DFT results

At the TASK level, ZnO in P3m1 (+3.6% biaxial strain in the (0001) plane) shows a computed minimum direct band gap of 2.060 eV. In the lab, unstrained ZnO (P63mc) shows a band gap of 3.44 eV (0 K, direct).
At the r²SCAN level, CuZn5 in Cmmm (on the lattice of AgZn5) shows a density of states N(E) averaged over approximately E_F ± 0.2 eV of 0.305 states/eV per atom.